* La₅Pb₃As (space group P6₃/mcm): r2SCAN mean energy of the filled lead 6p states measured from the Fermi level -1.32 eV, number of electrons in occupied 4s states per As atom 1.4, mean energy of the filled arsenic 4s states measured from the Fermi level -10.23 eV, number of electrons in occupied 4p states per As atom 3.6, mean energy of the filled arsenic 4p states measured from the Fermi level -2.39 eV
* GaF₃·3H₂O (space group R3m): r²SCAN+rVV10 average electron effective mass 0.53 m₀
* Cs2NaYAt6 (space group Fm-3m): r²SCAN + SOC valence-band spin splitting 0.00 meV, valence-band spin-splitting strength αv 0.00 eV Å, SOC-induced conduction-band spin splitting 0.00 meV, SOC-induced spin-splitting parameter α (conduction band) 0.00 eV Å
* Mn2FePd8 (space group C2/m): r2SCAN logarithmic derivative of the magnetic moment with respect to volume 0.32, bulk modulus B 164 GPa
* MgAlIO₆ (space group P-31c): r²SCAN shifted to the HSE06 gap direct optical absorption onset E_onset at 1 μm⁻¹ 4.97 eV, computed onset energy in excess of the band gap Eg 0.25 eV, direct optical absorption onset E_onset at 10 μm⁻¹ 5.46 eV, α at 589 nm (direct transitions only) 0.00 per μm, ideal solar cell efficiency for a 0.5 μm thick absorber with direct absorption only 0.0 %
* RbTeF5 (space group Pnma): r2SCAN number of electrons in occupied 4p states per Rb atom 6.0, centroid of the occupied Rb 4p PDOS (E_VBM = 0) -7.64 eV, number of electrons in occupied 5s states per Te atom 1.6, centroid of the occupied Te 5s PDOS (E_VBM = 0) -7.44 eV, number of electrons in occupied 5p states per Te atom 1.5, centroid of the occupied Te 5p PDOS (E_VBM = 0) -4.45 eV
* Nd2H2SeS (space group P-3m1): r2SCAN V/N 17.8 Å³ per atom
* YMnPd6 (space group P4/mmm): r2SCAN largest sphere-integrated spin magnetic moment 4.21 μB